Computed values

1. amorphous In-Ga-O with In:Ga = 1:2, O atom (bonded to 3 Ga; 2.81 Å from the defect) at an O vacancy with two H 3.5 and 4.1 Å away (charge 0; as two H on metals; the missing O was bonded to 1 In and 2 Ga; the metals nearest to the vacant site are Ga at 2.0 Å, In at 2.0 Å, Ga at 2.3 Å, In at 3.0 Å and In at 3.5 Å): HSE06 on r²SCAN geometries (remark: such values missed their lab check; a learned potential made the glass) ¹⁷O quadrupole coupling C_Q (eQV_zz/h) 6.60 MHz